Simulation summary

NbCr6Mo (P4/mmm) (+3.38% shear strain between [100] and [001]) was studied in r2SCAN+rVV10, where its theoretical energy band gap equals 0.00 eV.
MnFePdNi5 (Amm2) was studied in MACE-MPA-0 (machine-learned potential), where its G_H equals 92.33 GPa, its E_Hill equals 238.4 GPa, its VRH Poisson's ratio equals 0.291, its longitudinal wave speed c_L in a polycrystal equals 5.944 km s⁻¹, its transverse sound velocity v_t of the polycrystalline aggregate equals 3.228 km s⁻¹ and its θ_D from elastic constants equals 468.8 K.
monoclinic MgCu₂SiSSe₃ (Cm, No. 8) (-0.8% isotropic strain within the (001) plane) was studied in SCAN+rVV10, where its average electron effective mass equals 0.18 m₀.
Within PBEsol, orthorhombic Sc₂VAsO₈ (Amm2, No. 38) (+1.5% isotropic strain within the (001) plane) is found to have a cell volume per atom of 13.1 Å^3/atom.
Within PET-OMat-S+D3(BJ) (machine-learned potential), trigonal Mg₂HgCdSe₄ (P31m, No. 157) is found to have a G_H of 14.44 GPa, an E_Hill of 39.43 GPa, a highest Γ-point phonon frequency of the simulation cell of 306.7 cm^-1, a ΔE relative to the P3m1 configuration of 0.457 meV atom⁻¹, a VRH Poisson's ratio of 0.365 and a longitudinal wave speed c_L in a polycrystal of 3.646 km s⁻¹.
Within PBEsol+SOC, hexagonal Na₂NiCuAs₂ (P6̄m2, No. 187) is found to have a density of electronic states g(E) within roughly 0.2 eV on either side of the Fermi level of 0.593 states/eV per atom.
Within r²SCAN, monoclinic NaGaCl₃Br (Cm, No. 8) (uniaxial ε_[010] = -3.6%, ε_⊥ = 0) is found to have an average electron effective mass of 0.65 m₀.
orthorhombic Ti₂TaIr (Ama2, No. 40) was studied in BEEF-vdW, where its formation enthalpy equals -0.53 eV/atom.
KH2PO3Se (Cm) was studied in PBEsol (remark: doubtful), where its hole conductivity effective mass (directional harmonic mean) equals 4.290 m₀.
tetragonal CuPd₅Cd₂ (I4/mmm, No. 139) was studied in r²SCAN, where its density equals 10.89 g/cm³, its mean nearest-neighbor separation equals 2.762 Å, its length of lattice vector a equals 5.842 Å, its c lattice constant equals 7.334 Å and its average distance from the Cu site to its 12 nearest neighbors equals 2.815 Å.
Within LDA+U, cubic Cu₃SO₄F (P4̄3m, No. 215) is found to have a theoretical energy band gap of 0.90 eV.
tetragonal Ti₅Co₄Ag (P4/mmm, No. 123) was studied in PET-OMat-S (machine-learned potential), where its cell volume per atom equals 14.1 Å^3/atom.